Simulation summary

Calculations on the neutral point defect As_P (site 1 of 6) in In7GaP6As2 [Pm] (calculated in a cell of 32 atoms) with optB86b-vdW yield a calculated maximum gap around the Fermi energy of 0.236 eV and a calculated highest occupied to lowest unoccupied eigenvalue gap of 0.236 eV.

Calculations on the point defect I_S in Mg2Zn2STe3 [Pm] (on 1 of 4 sublattice sites) with DFT-r2SCAN yield a lattice parameter a of 7.060 Å, a cell length b of 4.366 Å, a lattice constant c of 7.639 Å, a ⟨d_NN⟩ (dopant site, 4-fold coordination) of 2.957 Å and a relative change in volume per atom of 3.538 %.

With DFT-r2SCAN, we obtain for Mg2Zn2Al [P4/mbm] a calculated energy gap of 0.00 eV.

Calculations on the point defect Hf_Nb in MgNb2Ir2 [P4/mbm] (on 1 of 12 sublattice sites) with HISS yield an electronic density of states near the Fermi level (within about 0.4 eV) of 0.338 states/eV per atom.

Calculations on Ga3AlTeSe3 [P3m1] with DD-r²SCANH yield a calculated maximum gap around the Fermi energy of 1.680 eV and a calculated highest occupied to lowest unoccupied eigenvalue gap of 1.680 eV.

With DFT-PBEsol, we obtain for the YZr2N3 (11-20) surface [P-3m1] (film 9.8 angstroms in thickness) a surface formation energy of 2.73 J/m2.

With DFT-r2SCAN, we obtain for the neutral point defect S_i in Cd3Hg3S5Se [P1] (calculated in a cell of 36 atoms) a calculated maximum gap around the Fermi energy of 0.666 eV and a calculated highest occupied to lowest unoccupied eigenvalue gap of 0.666 eV.

Calculations on the SrCa2Ga2 (100) surface [I4/mmm] (film 14.5 angstroms in thickness) with HSEsol (remark: doubtful: it includes the strain energy of another functional's geometry) yield a surface formation energy of 0.56 J/m2.

Calculations on TaMoReSe6 [Cm] with r²SCAN+rVV10 yield a calculated energy gap of 0.64 eV.

With DFT-PBEsol, we obtain for the (11-20) surface of MgInVCl6 [P312] (9.5 Å film) a surface formation energy of 0.22 J/m2.

With DFT-PBEsol, we obtain for KAlSTe [I212121] a cell volume per atom of 30.2 Å^3/atom.

With HISS, we obtain for a (001) slab of FeCoNi (slab thickness of about 11 Å, indexed in the ordered cell, Fe atoms nearest the surface replaced with Cu) (remark: doubtful: the cells may be in different spin or electronic states, so their differences needn't come from the stated change) a work function of 4.10 eV.

With DFT (LDA), we obtain for a 2D form of HfPt2S6 [R-3] (thickness 1 layer) (remark: doubtful: it includes the strain energy of another functional's geometry) an E_form of -0.80 eV per atom.

With vdW-DF3-opt2, we obtain for the Sc2AgGa2 (100) surface [P4/mbm] (film 13.4 angstroms in thickness) (remark: doubtful: it includes the strain energy of another functional's geometry) a surface formation energy of 1.65 J/m2.

With BEEF-vdW, we obtain for the point defect Si_Ga in Pt3GaO8 [R-3m] (on 1 of 4 sublattice sites) (remark: doubtful: it includes the strain energy of another functional's geometry) a substitution energy E_sub of -3.00 eV.

Calculations on SrVSbO6 [Cm] with AK13 yield an average high-frequency dielectric constant of 4.061 and an orientationally averaged refractive index in the long-wavelength limit of 2.015.

Calculations on the point defect In_Zn in ordered Hg0.75Zn0.25Te [R3m] (on 1 of 4 sublattice sites) with DFT (LDA) yield a calculated highest occupied to lowest unoccupied eigenvalue gap of 0.000 eV.

With HSE12, we obtain for Ge substituting for As in Ag2ZnAsS4 [I-4] (1 in 4) (remark: doubtful: the cells may differ in a second way, such as a distortion that only some of them made, so their differences needn't come from the stated change) an electronic density of states near the Fermi level (within about 0.4 eV) of 0.133 states/eV per atom.

With DFT-r2SCAN, we obtain for MgSc4PdCu2 [R-3m] a cell volume per atom of 18.6 Å^3/atom.

With HISS, we obtain for the neutral point defect V_F (site 1 of 6) in a sheet of CaSb2F12 (calculated in a cell of 30 atoms) (remark: doubtful) an IP of 9.42 eV.

Calculations on the NbWMo2 (100) surface [Immm] (film 7.9 angstroms in thickness) with optB88-vdW yield a calculated energy gap of 0.00 eV.

With DFT-r2SCAN, we obtain for a neutral Ag-on-Se antisite in AgAlGeSe4 [I-4] (35-atom cell) an avg. 1NN radial relaxation around the defect (+ outward, − inward) of -0.352 Å and a maximum host-atom displacement of 0.755 Å.

Calculations on the Hf2CoCuGe2 (11-20) surface [P3m1] (film 8.1 angstroms in thickness) with SCAN+rVV10 yield an electronic density of states near the Fermi level (within about 0.2 eV) of 0.533 states/eV per atom.

With DFT-HSE06, we obtain for the (101) surface of LaAgF4 [P4/mmm] (6.6 Å film) a surface formation energy of 0.32 J/m2.

With LDA (VWN), we obtain for the AuAg (0001) surface [P-3m1] (film 9.5 angstroms in thickness) (remark: doubtful: it includes the strain energy of another functional's geometry) a surface formation energy of 1.03 J/m2.

Calculations on the Hf2RhAu3 (110) surface [P4mm] (film 9.8 angstroms in thickness) with DFT-r2SCAN yield an electronic density of states near the Fermi level (within about 0.2 eV) of 0.433 states/eV per atom.

With PET-OMat-S (machine-learned potential), we obtain for the neutral point defect As_P (next to 3 Al and 1 In) in In5Al3P3As5 [Pm] (32-site supercell, all Δμ = 0 relative to the elemental phases) a defect formation enthalpy ΔH_f of 0.09 eV.

Calculations on a neutral Yb interstitial in CsYbCoS3 [Cmcm] (36-atom cell) with DFT-PBEsol (remark: doubtful) yield a maximum host-atom displacement of 0.512 Å.

Calculations on Hf2Zr2S5Te3 [Pm] with r²SCAN+D3(BJ) yield an electronic density of states near the Fermi level (within about 0.4 eV) of 0.151 states/eV per atom.

With MACE-MPA-0 (machine-learned potential), we obtain for MgTaPt2 [P4/mmm] a bulk modulus K of 152 GPa.

With GAM, we obtain for the (10-10) surface of La2PtAs2 [P63/mmc] (15.0 Å film) (remark: doubtful: it includes the strain energy of another functional's geometry) a surface formation energy of 0.90 J/m2.

With DFT-r2SCAN, we obtain for Al substituting for Zn in Ti2ZnN [P63/mmc] (1 in 8) a substitution energy E_sub of -0.63 eV.